Relaxed structures from a DFT study of GaEt3 adsorbed on fluorinated rutile SnO2(110), with 4.7 terminal F and 4.7 bridging F per nm²

They can include metastable forms and reference structures, such as a clean host or a free molecule. Learned potentials proposed many of the starting structures, and made any amorphous part.

A slab (C6F24GaH15O84Sn48), relaxed in r2SCAN+rVV10 with the first 78 atoms held:
178
Lattice="11.7086 0 0 4.0184 10.9974 0 0 0 35" pbc="T T F"
F 2.622 1.834 5.001
F 5.241 3.667 5.001
F 7.865 5.499 5.001
F 10.487 7.33 5.001
F 13.108 9.16 5.001
F 4.019 10.996 5
F 7.162 0.92 5.77
F 9.783 2.751 5.77
F 12.404 4.586 5.769
F 3.317 6.419 5.77
F 5.939 8.251 5.77
F 8.559 10.085 5.769
Sn 11.705 0.003 6.897
Sn 2.618 1.837 6.897
Sn 5.239 3.67 6.898
Sn 7.86 5.502 6.898
Sn 10.481 7.336 6.897
Sn 13.102 9.168 6.897
O 9.626 0.186 7.003
O 4.697 1.655 7.011
O 12.247 2.019 7.004
O 7.318 3.487 7.01
O 3.159 3.853 7.006
O 9.939 5.321 7.011
O 5.781 5.686 7.006
O 12.559 7.154 7.012
O 8.402 7.519 7.005
O 3.473 8.987 7.01
O 11.023 9.352 7.005
O 6.094 10.82 7.011
Sn 5.851 0.004 7.1
Sn 8.472 1.837 7.101
Sn 11.093 3.67 7.098
Sn 13.714 5.503 7.1
Sn 4.627 7.336 7.1
Sn 7.248 9.169 7.099
O 7.161 0.921 8.353
O 9.782 2.755 8.352
O 12.402 4.587 8.352
O 3.316 6.42 8.352
O 5.937 8.254 8.352
O 8.558 10.087 8.352
O 11.704 0.006 8.982
O 2.617 1.838 8.983
O 5.239 3.671 8.984
O 7.86 5.503 8.984
O 10.481 7.336 8.983
O 13.102 9.17 8.983
Sn 1.308 0.92 10.277
Sn 3.929 2.753 10.277
Sn 6.55 4.586 10.278
Sn 9.171 6.419 10.278
Sn 11.792 8.252 10.277
Sn 14.413 10.085 10.277
O 9.217 0.771 10.363
Sn 7.162 0.921 10.416
O 5.106 1.071 10.364
O 11.839 2.604 10.364
Sn 9.783 2.753 10.415
O 7.727 2.903 10.363
O 2.751 4.437 10.364
Sn 12.404 4.586 10.414
O 10.348 4.736 10.364
O 5.373 6.27 10.362
Sn 3.317 6.42 10.415
O 12.969 6.569 10.362
O 7.994 8.103 10.363
Sn 5.938 8.252 10.415
O 3.882 8.402 10.363
O 10.614 9.936 10.362
Sn 8.559 10.085 10.415
O 6.503 10.235 10.362
O 11.706 0.004 11.594
O 2.618 1.837 11.595
O 5.239 3.671 11.595
O 7.86 5.504 11.595
O 10.482 7.336 11.595
O 13.102 9.169 11.594
O 7.163 0.92 12.457
O 9.799 2.763 12.469
O 12.397 4.58 12.475
O 3.31 6.413 12.461
O 5.946 8.256 12.464
O 8.553 10.079 12.466
Sn 11.707 0.005 13.632
Sn 2.617 1.837 13.634
Sn 5.239 3.669 13.627
Sn 7.862 5.504 13.632
Sn 10.482 7.335 13.635
Sn 13.102 9.168 13.628
O 9.65 0.154 13.733
O 4.673 1.686 13.728
Sn 8.485 1.846 13.744
O 12.271 1.986 13.747
O 7.296 3.522 13.73
O 3.183 3.818 13.741
O 9.916 5.354 13.741
O 5.804 5.652 13.733
O 12.537 7.186 13.734
Sn 4.627 7.335 13.742
O 8.425 7.488 13.738
O 3.451 9.019 13.728
O 11.044 9.319 13.731
O 6.073 10.851 13.732
Sn 9.86 10.995 13.749
Sn 11.095 3.672 13.806
Sn 13.706 5.497 13.77
Sn 7.252 9.172 13.78
O 7.158 0.926 15.045
O 9.765 2.75 15.121
O 12.412 4.59 15.128
O 3.321 6.425 15.077
O 5.933 8.248 15.087
O 8.559 10.097 15.126
O 2.632 1.815 15.746
O 5.243 3.662 15.732
O 7.861 5.504 15.739
O 10.475 7.345 15.743
O 13.104 9.164 15.731
O 4.025 10.993 15.738
Sn 1.305 0.92 16.992
Sn 7.169 0.911 17.049
Sn 3.928 2.758 16.975
Sn 6.551 4.581 16.963
Sn 9.175 6.415 16.989
Sn 11.798 8.247 16.979
Sn 14.413 10.084 16.964
O 9.212 0.729 17.147
Sn 3.314 6.42 17.114
Sn 5.942 8.248 17.124
O 5.125 1.117 17.207
O 11.856 2.569 17.153
Sn 9.783 2.752 17.201
O 7.676 2.899 17.191
O 2.792 4.426 17.163
Sn 12.404 4.583 17.207
O 10.325 4.761 17.154
O 5.387 6.242 17.158
O 12.972 6.605 17.163
O 8 8.069 17.186
O 3.87 8.424 17.166
O 10.653 9.925 17.158
Sn 8.561 10.086 17.206
O 6.471 10.245 17.199
F 2.636 1.835 18.348
F 7.848 5.486 18.345
F 10.485 7.349 18.344
F 13.11 9.171 18.344
F 15.704 10.993 18.346
F 5.237 3.69 18.353
F 9.681 2.702 19.127
F 12.451 4.6 19.126
F 3.41 6.514 19.146
F 8.607 10.139 19.138
F 7.287 0.734 19.234
F 5.854 8.133 19.155
H 5.644 1.7 19.96
C 6.67 1.561 20.291
H 7.244 2.486 20.26
H 6.224 5.43 20.281
H 14.741 9.229 20.257
Ga 4.62 7.328 20.499
H 3.96 4.317 20.682
H 5.322 10.304 20.679
C 5.567 5.737 21.1
C 3.678 8.925 21.084
C 4.621 4.603 21.502
C 4.627 10.059 21.483
H 10.286 10.83 21.47
C 6.799 0.78 21.553
H 4.074 10.97 21.723
H 7.846 0.603 21.797
H 5.177 3.712 21.806
H 6.223 6.012 21.931
H 14.721 8.661 21.911
H 3.986 4.883 22.346
H 6.351 1.36 22.363
H 5.223 9.797 22.361

A slab (C6F24GaH15O84Sn48), relaxed in r2SCAN+rVV10 with the first 78 atoms held:
178
Lattice="11.7086 0 0 4.0184 10.9974 0 0 0 35" pbc="T T F"
F 2.622 1.834 5.001
F 5.241 3.667 5.001
F 7.865 5.499 5.001
F 10.487 7.33 5.001
F 13.108 9.16 5.001
F 4.019 10.996 5
F 7.162 0.92 5.77
F 9.783 2.751 5.77
F 12.404 4.586 5.769
F 3.317 6.419 5.77
F 5.939 8.251 5.77
F 8.559 10.085 5.769
Sn 11.705 0.003 6.897
Sn 2.618 1.837 6.897
Sn 5.239 3.67 6.898
Sn 7.86 5.502 6.898
Sn 10.481 7.336 6.897
Sn 13.102 9.168 6.897
O 9.626 0.186 7.003
O 4.697 1.655 7.011
O 12.247 2.019 7.004
O 7.318 3.487 7.01
O 3.159 3.853 7.006
O 9.939 5.321 7.011
O 5.781 5.686 7.006
O 12.559 7.154 7.012
O 8.402 7.519 7.005
O 3.473 8.987 7.01
O 11.023 9.352 7.005
O 6.094 10.82 7.011
Sn 5.851 0.004 7.1
Sn 8.472 1.837 7.101
Sn 11.093 3.67 7.098
Sn 13.714 5.503 7.1
Sn 4.627 7.336 7.1
Sn 7.248 9.169 7.099
O 7.161 0.921 8.353
O 9.782 2.755 8.352
O 12.402 4.587 8.352
O 3.316 6.42 8.352
O 5.937 8.254 8.352
O 8.558 10.087 8.352
O 11.704 0.006 8.982
O 2.617 1.838 8.983
O 5.239 3.671 8.984
O 7.86 5.503 8.984
O 10.481 7.336 8.983
O 13.102 9.17 8.983
Sn 1.308 0.92 10.277
Sn 3.929 2.753 10.277
Sn 6.55 4.586 10.278
Sn 9.171 6.419 10.278
Sn 11.792 8.252 10.277
Sn 14.413 10.085 10.277
O 9.217 0.771 10.363
Sn 7.162 0.921 10.416
O 5.106 1.071 10.364
O 11.839 2.604 10.364
Sn 9.783 2.753 10.415
O 7.727 2.903 10.363
O 2.751 4.437 10.364
Sn 12.404 4.586 10.414
O 10.348 4.736 10.364
O 5.373 6.27 10.362
Sn 3.317 6.42 10.415
O 12.969 6.569 10.362
O 7.994 8.103 10.363
Sn 5.938 8.252 10.415
O 3.882 8.402 10.363
O 10.614 9.936 10.362
Sn 8.559 10.085 10.415
O 6.503 10.235 10.362
O 11.706 0.004 11.594
O 2.618 1.837 11.595
O 5.239 3.671 11.595
O 7.86 5.504 11.595
O 10.482 7.336 11.595
O 13.102 9.169 11.594
O 7.162 0.92 12.457
O 9.797 2.763 12.468
O 12.396 4.582 12.474
O 3.309 6.415 12.46
O 5.945 8.258 12.463
O 8.553 10.081 12.466
Sn 11.708 0.005 13.63
Sn 2.619 1.837 13.636
Sn 5.239 3.669 13.629
Sn 7.861 5.503 13.632
Sn 10.482 7.334 13.634
Sn 13.102 9.168 13.627
O 9.651 0.154 13.73
O 4.675 1.685 13.729
Sn 8.484 1.844 13.743
O 12.273 1.986 13.741
O 7.296 3.52 13.731
O 3.183 3.818 13.735
O 9.916 5.353 13.745
O 5.804 5.652 13.729
O 12.537 7.186 13.738
Sn 4.627 7.335 13.741
O 8.425 7.486 13.733
O 3.451 9.019 13.731
O 11.045 9.318 13.728
O 6.074 10.851 13.738
Sn 11.097 3.671 13.803
Sn 13.707 5.497 13.769
Sn 7.254 9.171 13.78
Sn 9.861 10.994 13.752
O 7.167 0.916 15.049
O 9.774 2.738 15.117
O 12.414 4.59 15.126
O 3.323 6.423 15.076
O 5.932 8.247 15.085
O 8.567 10.086 15.127
O 11.707 0.006 15.738
O 2.631 1.825 15.746
O 5.238 3.666 15.734
O 7.856 5.508 15.738
O 10.469 7.354 15.742
O 13.098 9.173 15.733
Sn 1.307 0.923 16.99
Sn 3.93 2.758 16.986
Sn 6.549 4.583 16.966
Sn 9.171 6.416 16.987
Sn 11.794 8.249 16.976
Sn 14.413 10.085 16.961
Sn 7.159 0.925 17.056
O 10.325 4.763 17.148
Sn 3.314 6.42 17.112
Sn 5.939 8.251 17.122
O 9.203 0.726 17.195
O 5.116 1.11 17.179
O 11.857 2.571 17.151
Sn 9.785 2.757 17.191
O 7.689 2.909 17.155
O 2.792 4.428 17.17
Sn 12.405 4.586 17.205
O 5.386 6.246 17.165
O 12.971 6.608 17.156
O 7.995 8.066 17.182
O 3.867 8.426 17.157
O 10.663 9.934 17.195
Sn 8.561 10.084 17.207
O 6.471 10.247 17.186
F 2.63 1.835 18.348
F 7.85 5.487 18.345
F 10.485 7.347 18.343
F 15.704 10.993 18.348
F 5.248 3.682 18.351
F 13.114 9.164 18.352
F 9.71 2.694 19.122
F 12.438 4.611 19.125
F 3.403 6.526 19.143
F 8.601 10.093 19.134
F 5.828 8.163 19.155
F 7.066 1.037 19.254
H 8.94 0.479 19.85
C 7.953 0.489 20.304
H 6.209 5.462 20.317
H 14.503 9.068 20.372
Ga 4.604 7.358 20.498
H 11.578 10.485 20.467
H 3.92 4.373 20.695
C 5.541 5.774 21.124
C 3.588 8.907 21.106
H 4.25 9.775 21.052
H 8.195 2.404 21.197
C 7.845 1.41 21.47
C 4.587 4.641 21.516
H 6.823 1.452 21.846
H 5.14 3.741 21.797
H 6.185 6.05 21.964
H 8.489 1.025 22.264
H 3.96 4.916 22.367
C 14.71 8.748 22.511
H 14.022 7.902 22.57
H 14.154 9.639 22.815
H 3.78 8.588 23.26

A slab (C6F24GaH15O84Sn48), relaxed in r2SCAN+rVV10 with the first 78 atoms held:
178
Lattice="11.7086 0 0 4.0184 10.9974 0 0 0 35" pbc="T T F"
F 2.622 1.834 5.001
F 5.241 3.667 5.001
F 7.865 5.499 5.001
F 10.487 7.33 5.001
F 13.108 9.16 5.001
F 4.019 10.996 5
F 7.162 0.92 5.77
F 9.783 2.751 5.77
F 12.404 4.586 5.769
F 3.317 6.419 5.77
F 5.939 8.251 5.77
F 8.559 10.085 5.769
Sn 11.705 0.003 6.897
Sn 2.618 1.837 6.897
Sn 5.239 3.67 6.898
Sn 7.86 5.502 6.898
Sn 10.481 7.336 6.897
Sn 13.102 9.168 6.897
O 9.626 0.186 7.003
O 4.697 1.655 7.011
O 12.247 2.019 7.004
O 7.318 3.487 7.01
O 3.159 3.853 7.006
O 9.939 5.321 7.011
O 5.781 5.686 7.006
O 12.559 7.154 7.012
O 8.402 7.519 7.005
O 3.473 8.987 7.01
O 11.023 9.352 7.005
O 6.094 10.82 7.011
Sn 5.851 0.004 7.1
Sn 8.472 1.837 7.101
Sn 11.093 3.67 7.098
Sn 13.714 5.503 7.1
Sn 4.627 7.336 7.1
Sn 7.248 9.169 7.099
O 7.161 0.921 8.353
O 9.782 2.755 8.352
O 12.402 4.587 8.352
O 3.316 6.42 8.352
O 5.937 8.254 8.352
O 8.558 10.087 8.352
O 11.704 0.006 8.982
O 2.617 1.838 8.983
O 5.239 3.671 8.984
O 7.86 5.503 8.984
O 10.481 7.336 8.983
O 13.102 9.17 8.983
Sn 1.308 0.92 10.277
Sn 3.929 2.753 10.277
Sn 6.55 4.586 10.278
Sn 9.171 6.419 10.278
Sn 11.792 8.252 10.277
Sn 14.413 10.085 10.277
O 9.217 0.771 10.363
Sn 7.162 0.921 10.416
O 5.106 1.071 10.364
O 11.839 2.604 10.364
Sn 9.783 2.753 10.415
O 7.727 2.903 10.363
O 2.751 4.437 10.364
Sn 12.404 4.586 10.414
O 10.348 4.736 10.364
O 5.373 6.27 10.362
Sn 3.317 6.42 10.415
O 12.969 6.569 10.362
O 7.994 8.103 10.363
Sn 5.938 8.252 10.415
O 3.882 8.402 10.363
O 10.614 9.936 10.362
Sn 8.559 10.085 10.415
O 6.503 10.235 10.362
O 11.706 0.004 11.594
O 2.618 1.837 11.595
O 5.239 3.671 11.595
O 7.86 5.504 11.595
O 10.482 7.336 11.595
O 13.102 9.169 11.594
O 7.163 0.921 12.457
O 9.79 2.759 12.463
O 12.403 4.59 12.468
O 3.315 6.422 12.467
O 5.935 8.253 12.468
O 8.552 10.08 12.463
Sn 11.707 0.006 13.627
Sn 2.618 1.839 13.63
Sn 5.238 3.671 13.629
Sn 7.858 5.503 13.63
Sn 10.479 7.335 13.626
Sn 13.103 9.17 13.623
O 9.65 0.156 13.707
O 4.675 1.687 13.71
O 12.272 1.988 13.716
O 7.295 3.519 13.711
O 3.184 3.819 13.717
O 9.914 5.353 13.717
O 5.804 5.652 13.717
O 12.535 7.189 13.722
O 8.424 7.485 13.715
O 3.449 9.022 13.719
O 11.045 9.318 13.71
O 6.072 10.854 13.717
Sn 5.846 0.001 13.752
Sn 8.479 1.842 13.755
Sn 11.096 3.673 13.782
Sn 13.714 5.504 13.78
Sn 4.626 7.336 13.781
Sn 7.244 9.167 13.781
O 7.164 0.918 15.059
O 9.775 2.75 15.094
O 12.404 4.584 15.099
O 3.317 6.417 15.095
O 5.939 8.251 15.098
O 8.566 10.091 15.09
O 11.703 0.021 15.713
O 2.627 1.836 15.719
O 5.243 3.662 15.718
O 7.859 5.493 15.719
O 10.467 7.342 15.711
O 13.095 9.187 15.706
Sn 11.794 8.248 16.93
Sn 14.42 10.084 16.942
Sn 1.309 0.927 16.959
Sn 3.927 2.76 16.961
Sn 6.543 4.59 16.96
Sn 9.164 6.42 16.958
O 9.228 0.735 17.117
Sn 7.166 0.916 17.095
O 5.107 1.11 17.125
O 11.855 2.574 17.117
O 7.686 2.915 17.128
O 2.771 4.408 17.109
O 10.317 4.768 17.101
O 5.391 6.239 17.105
O 12.943 6.606 17.08
O 8.019 8.077 17.107
O 3.857 8.438 17.084
O 10.646 9.912 17.118
O 6.485 10.274 17.1
Sn 9.781 2.76 17.166
Sn 12.402 4.592 17.176
Sn 3.314 6.423 17.172
Sn 5.935 8.254 17.174
Sn 8.553 10.089 17.159
F 11.705 0.004 18.304
F 2.629 1.834 18.313
F 5.238 3.669 18.319
F 7.858 5.494 18.312
F 10.486 7.348 18.306
F 13.09 9.183 18.302
F 7.196 0.843 19.109
F 9.711 2.722 19.089
F 12.367 4.624 19.089
F 3.273 6.468 19.084
F 5.941 8.272 19.085
F 8.621 10.119 19.084
H 9.906 0.317 19.928
H 10.514 9.35 19.972
H 12.747 8.139 20.415
H 6.448 3.059 20.578
C 9.61 0.149 20.963
Ga 7.664 0.328 20.979
H 11.46 7.108 20.994
C 10.915 9.144 20.965
C 11.938 8.089 21.143
H 13.92 10.133 21.239
H 5.269 0.908 21.301
H 10.007 2.209 21.55
C 6.332 2.785 21.628
H 11.341 1.105 21.841
C 6.17 1.273 21.802
H 10.195 9.304 21.763
C 10.252 1.197 21.873
H 5.454 3.318 22.004
H 12.36 8.081 22.148
H 7.203 3.167 22.165
H 6.093 0.996 22.857
H 9.947 1.082 22.916

A slab (C6F24GaH15O84Sn48), relaxed in r2SCAN+rVV10 with the first 78 atoms held:
178
Lattice="11.7086 0 0 4.0184 10.9974 0 0 0 35" pbc="T T F"
F 2.622 1.834 5.001
F 5.241 3.667 5.001
F 7.865 5.499 5.001
F 10.487 7.33 5.001
F 13.108 9.16 5.001
F 4.019 10.996 5
F 7.162 0.92 5.77
F 9.783 2.751 5.77
F 12.404 4.586 5.769
F 3.317 6.419 5.77
F 5.939 8.251 5.77
F 8.559 10.085 5.769
Sn 11.705 0.003 6.897
Sn 2.618 1.837 6.897
Sn 5.239 3.67 6.898
Sn 7.86 5.502 6.898
Sn 10.481 7.336 6.897
Sn 13.102 9.168 6.897
O 9.626 0.186 7.003
O 4.697 1.655 7.011
O 12.247 2.019 7.004
O 7.318 3.487 7.01
O 3.159 3.853 7.006
O 9.939 5.321 7.011
O 5.781 5.686 7.006
O 12.559 7.154 7.012
O 8.402 7.519 7.005
O 3.473 8.987 7.01
O 11.023 9.352 7.005
O 6.094 10.82 7.011
Sn 5.851 0.004 7.1
Sn 8.472 1.837 7.101
Sn 11.093 3.67 7.098
Sn 13.714 5.503 7.1
Sn 4.627 7.336 7.1
Sn 7.248 9.169 7.099
O 7.161 0.921 8.353
O 9.782 2.755 8.352
O 12.402 4.587 8.352
O 3.316 6.42 8.352
O 5.937 8.254 8.352
O 8.558 10.087 8.352
O 11.704 0.006 8.982
O 2.617 1.838 8.983
O 5.239 3.671 8.984
O 7.86 5.503 8.984
O 10.481 7.336 8.983
O 13.102 9.17 8.983
Sn 1.308 0.92 10.277
Sn 3.929 2.753 10.277
Sn 6.55 4.586 10.278
Sn 9.171 6.419 10.278
Sn 11.792 8.252 10.277
Sn 14.413 10.085 10.277
O 9.217 0.771 10.363
Sn 7.162 0.921 10.416
O 5.106 1.071 10.364
O 11.839 2.604 10.364
Sn 9.783 2.753 10.415
O 7.727 2.903 10.363
O 2.751 4.437 10.364
Sn 12.404 4.586 10.414
O 10.348 4.736 10.364
O 5.373 6.27 10.362
Sn 3.317 6.42 10.415
O 12.969 6.569 10.362
O 7.994 8.103 10.363
Sn 5.938 8.252 10.415
O 3.882 8.402 10.363
O 10.614 9.936 10.362
Sn 8.559 10.085 10.415
O 6.503 10.235 10.362
O 11.706 0.004 11.594
O 2.618 1.837 11.595
O 5.239 3.671 11.595
O 7.86 5.504 11.595
O 10.482 7.336 11.595
O 13.102 9.169 11.594
O 7.163 0.923 12.468
O 9.781 2.755 12.467
O 12.402 4.588 12.467
O 3.308 6.415 12.463
O 5.937 8.252 12.456
O 8.567 10.091 12.462
Sn 11.705 0.005 13.627
Sn 2.617 1.838 13.63
Sn 5.238 3.669 13.629
Sn 7.859 5.503 13.625
Sn 10.482 7.337 13.627
Sn 13.103 9.17 13.628
O 9.651 0.153 13.716
O 4.673 1.687 13.717
O 12.272 1.985 13.716
O 7.293 3.522 13.721
O 3.182 3.819 13.716
O 9.915 5.356 13.722
O 5.803 5.652 13.708
O 12.538 7.188 13.718
O 8.425 7.487 13.708
O 3.451 9.019 13.71
O 11.047 9.319 13.715
O 6.072 10.851 13.71
Sn 5.855 0.007 13.781
Sn 8.473 1.838 13.781
Sn 11.093 3.67 13.78
Sn 13.711 5.501 13.782
Sn 4.621 7.331 13.754
Sn 7.254 9.173 13.75
O 7.161 0.919 15.098
O 9.784 2.752 15.094
O 12.406 4.584 15.097
O 3.325 6.422 15.093
O 5.943 8.248 15.057
O 8.552 10.078 15.091
O 2.622 1.828 15.719
O 5.228 3.678 15.716
O 7.846 5.519 15.711
O 10.473 7.353 15.713
O 13.109 9.168 15.715
O 4.023 10.994 15.715
Sn 6.549 4.581 16.948
Sn 9.176 6.413 16.939
Sn 1.303 0.925 16.957
Sn 3.925 2.755 16.963
Sn 11.795 8.256 16.954
Sn 14.412 10.092 16.955
O 9.24 0.741 17.099
O 5.077 1.1 17.104
O 11.861 2.574 17.1
O 7.702 2.937 17.089
O 2.776 4.41 17.112
O 10.324 4.77 17.082
O 5.405 6.251 17.123
O 12.949 6.606 17.091
O 8 8.063 17.14
Sn 5.936 8.25 17.091
O 3.88 8.443 17.112
O 10.629 9.901 17.108
O 6.468 10.248 17.123
Sn 7.162 0.923 17.175
Sn 9.782 2.755 17.171
Sn 12.402 4.588 17.173
Sn 3.312 6.422 17.166
Sn 8.558 10.093 17.158
F 11.708 0.002 18.314
F 2.617 1.824 18.313
F 5.241 3.679 18.311
F 7.861 5.508 18.31
F 10.479 7.335 18.307
F 13.112 9.166 18.308
F 7.141 0.912 19.087
F 9.767 2.78 19.082
F 12.396 4.617 19.084
F 3.349 6.484 19.086
F 5.929 8.23 19.109
F 8.505 10.047 19.087
H 8.426 7.872 19.742
H 6.208 5.372 20.265
C 8.588 7.47 20.74
H 4.297 9.97 20.675
H 8.63 6.388 20.828
H 4.692 5.898 20.965
Ga 6.326 7.759 20.996
C 5.774 5.892 21.122
H 6.804 10.193 21.095
H 10.451 8.171 21.416
H 9.167 9.362 21.557
C 9.387 8.301 21.668
C 6.17 9.562 21.722
C 4.71 10.022 21.684
H 0.604 0.064 22.012
H 4.072 9.419 22.333
H 5.82 4.177 22.445
C 6.164 5.214 22.432
H 7.246 5.191 22.577
H 9.278 7.994 22.709
H 6.576 9.589 22.736
H 5.725 5.713 23.298

A slab (C6F24GaH15O84Sn48), relaxed in r2SCAN+rVV10 with the first 78 atoms held:
178
Lattice="11.7086 0 0 4.0184 10.9974 0 0 0 35" pbc="T T F"
F 2.622 1.834 5.001
F 5.241 3.667 5.001
F 7.865 5.499 5.001
F 10.487 7.33 5.001
F 13.108 9.16 5.001
F 4.019 10.996 5
F 7.162 0.92 5.77
F 9.783 2.751 5.77
F 12.404 4.586 5.769
F 3.317 6.419 5.77
F 5.939 8.251 5.77
F 8.559 10.085 5.769
Sn 11.705 0.003 6.897
Sn 2.618 1.837 6.897
Sn 5.239 3.67 6.898
Sn 7.86 5.502 6.898
Sn 10.481 7.336 6.897
Sn 13.102 9.168 6.897
O 9.626 0.186 7.003
O 4.697 1.655 7.011
O 12.247 2.019 7.004
O 7.318 3.487 7.01
O 3.159 3.853 7.006
O 9.939 5.321 7.011
O 5.781 5.686 7.006
O 12.559 7.154 7.012
O 8.402 7.519 7.005
O 3.473 8.987 7.01
O 11.023 9.352 7.005
O 6.094 10.82 7.011
Sn 5.851 0.004 7.1
Sn 8.472 1.837 7.101
Sn 11.093 3.67 7.098
Sn 13.714 5.503 7.1
Sn 4.627 7.336 7.1
Sn 7.248 9.169 7.099
O 7.161 0.921 8.353
O 9.782 2.755 8.352
O 12.402 4.587 8.352
O 3.316 6.42 8.352
O 5.937 8.254 8.352
O 8.558 10.087 8.352
O 11.704 0.006 8.982
O 2.617 1.838 8.983
O 5.239 3.671 8.984
O 7.86 5.503 8.984
O 10.481 7.336 8.983
O 13.102 9.17 8.983
Sn 1.308 0.92 10.277
Sn 3.929 2.753 10.277
Sn 6.55 4.586 10.278
Sn 9.171 6.419 10.278
Sn 11.792 8.252 10.277
Sn 14.413 10.085 10.277
O 9.217 0.771 10.363
Sn 7.162 0.921 10.416
O 5.106 1.071 10.364
O 11.839 2.604 10.364
Sn 9.783 2.753 10.415
O 7.727 2.903 10.363
O 2.751 4.437 10.364
Sn 12.404 4.586 10.414
O 10.348 4.736 10.364
O 5.373 6.27 10.362
Sn 3.317 6.42 10.415
O 12.969 6.569 10.362
O 7.994 8.103 10.363
Sn 5.938 8.252 10.415
O 3.882 8.402 10.363
O 10.614 9.936 10.362
Sn 8.559 10.085 10.415
O 6.503 10.235 10.362
O 11.706 0.004 11.594
O 2.618 1.837 11.595
O 5.239 3.671 11.595
O 7.86 5.504 11.595
O 10.482 7.336 11.595
O 13.102 9.169 11.594
O 7.169 0.922 12.465
O 9.784 2.756 12.466
O 12.402 4.588 12.466
O 3.314 6.42 12.466
O 5.935 8.247 12.464
O 8.561 10.083 12.459
Sn 11.709 0.006 13.629
Sn 2.619 1.838 13.631
Sn 5.238 3.668 13.631
Sn 7.858 5.501 13.626
Sn 10.481 7.335 13.623
Sn 13.105 9.171 13.624
O 9.653 0.156 13.718
O 4.674 1.685 13.71
O 12.273 1.987 13.718
O 7.293 3.52 13.713
O 3.183 3.818 13.718
O 9.914 5.355 13.718
O 5.801 5.651 13.719
O 12.537 7.189 13.718
O 8.424 7.485 13.713
O 3.452 9.021 13.712
O 11.047 9.319 13.711
O 6.075 10.852 13.708
Sn 5.854 0.005 13.761
Sn 8.476 1.84 13.779
Sn 11.094 3.672 13.779
Sn 13.713 5.502 13.777
Sn 4.623 7.335 13.777
Sn 7.247 9.167 13.76
O 7.149 0.925 15.09
O 9.784 2.756 15.095
O 12.405 4.587 15.094
O 3.317 6.416 15.093
O 5.939 8.263 15.088
O 8.559 10.085 15.076
O 2.63 1.825 15.723
O 5.24 3.647 15.723
O 7.846 5.504 15.711
O 10.472 7.346 15.707
O 13.104 9.183 15.704
O 4.041 10.995 15.718
Sn 9.167 6.411 16.933
Sn 11.799 8.254 16.926
Sn 14.418 10.093 16.948
Sn 1.314 0.925 16.969
Sn 3.926 2.749 16.97
Sn 6.543 4.584 16.96
O 9.244 0.744 17.084
O 11.866 2.576 17.107
O 7.701 2.936 17.096
O 2.772 4.404 17.109
O 10.325 4.774 17.085
O 5.394 6.239 17.104
O 12.942 6.608 17.09
O 8.013 8.069 17.104
Sn 5.925 8.257 17.15
O 3.853 8.436 17.077
O 10.634 9.901 17.095
Sn 8.573 10.063 17.13
Sn 7.168 0.925 17.153
O 5.068 1.07 17.172
Sn 9.785 2.758 17.171
Sn 12.404 4.588 17.17
Sn 3.314 6.42 17.168
O 6.518 10.276 17.153
F 0.004 0 18.309
F 2.617 1.841 18.33
F 5.239 3.661 18.318
F 7.864 5.512 18.308
F 10.455 7.367 18.303
F 13.09 9.188 18.293
F 7.173 0.889 19.07
F 9.77 2.772 19.083
F 12.362 4.661 19.085
F 3.29 6.453 19.083
F 5.905 8.302 19.064
F 8.727 9.835 19.143
H 12.587 7.245 19.831
H 7.703 7.096 20.35
H 5.175 1.013 20.699
H 10.44 6.409 20.738
C 12.381 7.468 20.874
Ga 9.311 8.958 20.9
H 11.243 10.561 20.906
H 12.699 8.486 21.11
C 7.807 7.763 21.207
H 6.933 8.418 21.166
C 10.981 7.196 21.255
H 13.041 6.798 21.444
C 10.395 10.425 21.577
C 5.56 0.717 21.675
H 6.19 1.536 22.03
H 10.698 7.348 22.295
H 4.717 0.624 22.364
H 8.651 6.232 22.518
C 7.862 6.986 22.518
H 10.784 10.114 22.552
H 6.92 6.458 22.682
H 8.021 7.635 23.384
